DFT results

Task: estimate the r2SCAN result for Cu$_{3}$ScTe$_{3}$ (space group R$\bar{3}$).
Answer: nearest-neighbour Cu–Te distance 2.58 Å and nearest-neighbour Sc–Te distance 2.91 Å

Q: What does r2SCAN give for SrCa$_{2}$Si$_{3}$O$_{9}$ (space group P$\bar{1}$)?
A: The nearest-neighbour Si–O distance is 1.59 Å, the nearest-neighbour Ca–O distance is 2.31 Å and the nearest-neighbour Sr–O distance is 2.42 Å.

Q: What does r2SCAN give for V4Rh3Ir2 (space group C2/m)?
A: The nearest-neighbour V–Rh distance is 2.59 Å and the nearest-neighbour V–Ir distance is 2.62 Å.

Q: What does r²SCAN+rVV10 give for RbMgZrSe3 (space group P21/m)?
A: The nearest-neighbour Mg–Se distance is 2.49 Å, the nearest-neighbour Zr–Se distance is 2.66 Å and the nearest-neighbour Rb–Se distance is 3.39 Å.

Task: estimate the r²SCAN+rVV10 result for Tl6MoBr12 (space group P-1).
Answer: nearest-neighbour Mo–Br distance 2.53 Å and nearest-neighbour Tl–Br distance 2.86 Å

Task: estimate the r2SCAN result for NbCrSi4 (space group C2/m).
Answer: nearest-neighbour Cr–Si distance 2.52 Å, shortest Si–Si distance 2.53 Å and nearest-neighbour Nb–Si distance 2.65 Å

Q: What does r²SCAN+U give for Ba2Ti6O13 (space group C2/m)?
A: The nearest-neighbour Ti–O distance is 1.79 Å and the nearest-neighbour Ba–O distance is 2.73 Å.

Task: estimate the r2SCAN result for Ca$_{8}$RhIn$_{2}$ (space group C2/m).
Answer: nearest-neighbour Ca–Rh distance 2.89 Å and nearest-neighbour Ca–In distance 3.22 Å

Task: estimate the r²SCAN+U+rVV10 result for TlCaMoCl$_{6}$ (space group P$\bar{3}$1c).
Answer: nearest-neighbour Mo–Cl distance 2.48 Å, nearest-neighbour Ca–Cl distance 2.72 Å and nearest-neighbour Tl–Cl distance 3.14 Å

Task: estimate the r2SCAN result for MnRh7 (space group Fm-3m).
Answer: nearest-neighbour Mn–Rh distance 2.69 Å and shortest Rh–Rh distance 2.69 Å

Task: estimate the r2SCAN result for PrRe$_{4}$Si$_{2}$ (space group Cmmm).
Answer: shortest Si–Si distance 2.52 Å, nearest-neighbour Re–Si distance 2.53 Å and nearest-neighbour Pr–Si distance 3.20 Å

Task: estimate the r²SCAN+rVV10 result for CsAgH2Cl4 (space group I222).
Answer: nearest-neighbour H–Cl distance 1.56 Å, nearest-neighbour Ag–Cl distance 2.60 Å and nearest-neighbour Cs–Cl distance 3.47 Å

Q: What does r2SCAN give for LaNi$_{4}$Pd$_{8}$ (space group I4/mmm)?
A: The shortest Ni–Ni distance is 2.51 Å, the nearest-neighbour Ni–Pd distance is 2.55 Å and the nearest-neighbour La–Pd distance is 3.06 Å.

Task: estimate the r²SCAN+U result for CuIn$_{2}$PuO$_{8}$ (space group P$\bar{1}$).
Answer: nearest-neighbour Cu–O distance 1.83 Å, nearest-neighbour Pu–O distance 1.83 Å and nearest-neighbour In–O distance 2.11 Å

Task: estimate the r2SCAN result for HfPd$_{14}$Zn (space group P4/mmm).
Answer: nearest-neighbour Pd–Zn distance 2.74 Å, nearest-neighbour Hf–Pd distance 2.75 Å and shortest Pd–Pd distance 2.75 Å

Q: What does r2SCAN give for Ti$_{6}$VZn$_{5}$ (space group Cmmm)?
A: The nearest-neighbour Ti–Zn distance is 2.65 Å and the nearest-neighbour Ti–V distance is 2.70 Å.